First-principles data

DFT-r2SCAN run on Ti3Co20B6 [Fm-3m] finished: density ρ = 8.05 g cm⁻³, energy above the lowest-energy combination of other phases = 77 meV/atom, cohesive energy of the solid = 5.29 eV/atom, density of states at the Fermi level = 0.58 per eV per atom
r2SCAN+rVV10 run on NdSbO4 [P21/c] finished: density ρ = 6.92 g cm⁻³, energy above the lowest-energy combination of other phases = -62 meV/atom
DFT-PBE run on Nb6CoRh [No. 200] finished: density ρ = 8.88 g cm⁻³, energy above the lowest-energy combination of other phases = 39 meV/atom, cohesive energy of the solid = 6.75 eV/atom, density of states at the Fermi level = 0.74 per eV per atom
r2SCAN+rVV10 run on sodium tetrachloroferrate(III) (NaFeCl4) [No. 19] finished: density ρ = 2.45 g cm⁻³, energy above the lowest-energy combination of other phases = -9 meV/atom, cohesive energy of the solid = 3.38 eV/atom
DFT-r2SCAN run on YHfZr2N4 [No. 160] finished: density ρ = 8.42 g cm⁻³, energy above the lowest-energy combination of other phases = 25 meV/atom, cohesive energy of the solid = 7.07 eV/atom, density of states at the Fermi level = 0.28 per eV per atom
DFT-r2SCAN run on Ti5RuSb3 [No. 193] finished: density ρ = 7.23 g cm⁻³, energy above the lowest-energy combination of other phases = 125 meV/atom, cohesive energy of the solid = 4.65 eV/atom, density of states at the Fermi level = 0.95 per eV per atom
r2SCAN+rVV10 run on Rb4Si2Se3S3 [Cm] finished: density ρ = 3.30 g cm⁻³, cohesive energy of the solid = 3.75 eV/atom
DFT-r2SCAN run on La3EuO4Se2 [No. 6] finished: density ρ = 6.46 g cm⁻³, energy above the lowest-energy combination of other phases = 13 meV/atom, cohesive energy of the solid = 6.27 eV/atom, density of states at the Fermi level = 0.53 per eV per atom
r2SCAN+U run on CsK2Fe3F12 [Pmma] finished: density ρ = 3.58 g cm⁻³, energy above the lowest-energy combination of other phases = 28 meV/atom
DFT-r2SCAN run on Tl2AgGaF6 [No. 87] finished: density ρ = 7.32 g cm⁻³, energy above the lowest-energy combination of other phases = -22 meV/atom, cohesive energy of the solid = 3.75 eV/atom
DFT-PBE run on Rh3SnB [No. 221] finished: density ρ = 10.24 g cm⁻³, cohesive energy of the solid = 5.70 eV/atom, density of states at the Fermi level = 0.32 per eV per atom
DFT-r2SCAN run on HfMoAs [No. 62] finished: density ρ = 11.41 g cm⁻³, energy above the lowest-energy combination of other phases = 136 meV/atom, cohesive energy of the solid = 5.59 eV/atom, density of states at the Fermi level = 0.75 per eV per atom
DFT-r2SCAN run on CaCeNi4Al2 [P-6m2] finished: density ρ = 5.63 g cm⁻³, energy above the lowest-energy combination of other phases = 52 meV/atom, cohesive energy of the solid = 4.40 eV/atom, density of states at the Fermi level = 0.72 per eV per atom
r2SCAN+U run on FeTiO(PO4) [No. 12] finished: density ρ = 3.83 g cm⁻³
DFT-r2SCAN run on Sc2MgAu4Ga2 [Amm2] finished: density ρ = 10.54 g cm⁻³, energy above the lowest-energy combination of other phases = 44 meV/atom, cohesive energy of the solid = 3.90 eV/atom, density of states at the Fermi level = 0.52 per eV per atom
DFT-r2SCAN run on AcCdInO4 [Pnma] finished: density ρ = 8.58 g cm⁻³, energy above the lowest-energy combination of other phases = 80 meV/atom, cohesive energy of the solid = 4.89 eV/atom